{"compound": "H-Si(100) surface (2×1, 1 H on each dimer atom)", "system": "etch step (*Si)2(*SiH)SiF + HF(g) → (*Si)(*SiH)SiF2 + *SiH (HF breaking the Si-Si back bond; biaxially strained by +2%), 1.23 nm² cell", "method": "rev-vdW-DF2//r2SCAN+rVV10", "remark": "not checked against measurements", "binding energy of the reactant to the surface (negative if bound) [eV]": -0.36, "relative energy of the product (separated reactants = 0) [eV]": -0.80}
{"compound": "α-cristobalite SiO₂(101) with single silanols (one OH per surface Si) at 4.9 per nm²", "system": "reaction O-MoCl4* + HCOOH → O-MoCl3(O2CH)* + HCl (co-reactant's ligand exchange; following O-H* + MoCl5 → O-MoCl4* + HCl; the grafted Mo is bonded to one O of the surface), 1.63 nm² cell", "method": "r2SCAN+rVV10", "remark": "not checked against measurements", "binding energy before reaction (negative if bound) [eV]": -0.94, "energy change on going from the separated reactants to the separated products [eV]": -0.18, "E(adsorbed products) − E(separated reactants), before desorption [eV]": -0.24}
{"compound": "amorphous AlF₃", "system": "ligand transfer F* + AlCl(CH3)2 → CH3* + AlFCl(CH3), which hands CH3 to a top Al atom (originally bonded to 5 F), 1.39 nm² cell", "method": "ωB97M-V//r2SCAN+rVV10", "remark": "not checked against measurements; one site of one small amorphous model", "initial-state adsorption energy E_ads (negative values indicate binding) [eV]": -2.07, "energy change of reaction, separated reactants to products after desorption [eV]": -0.10, "energy of the adsorbed products relative to the separated reactants, before desorption [eV]": -1.85, "energy of the desorbed gaseous product relative to its adsorbed state [eV]": 1.75}
{"compound": "Cl-terminated Si₀.₅Ge₀.₅(100)-(2×1) with one Cl per dimer atom", "system": "etch step (*GeCl)(*Si)2SiCl + HCl(g) → (*Si)2SiCl2 + *GeHCl (HCl breaking the Si-Ge dimer bond), at the Si that starts bonded to Cl at 2.05, Si at 2.34, Si at 2.36 and Ge at 2.47 Å, whose 2.47 Å bond breaks, 1.22 nm² cell", "method": "RPBE//r2SCAN+rVV10", "remark": "not checked against measurements; one random arrangement of the alloy", "binding energy of the reactant to the surface (negative if bound) [eV]": 0.04, "relative energy of the product (separated reactants = 0) [eV]": 0.82}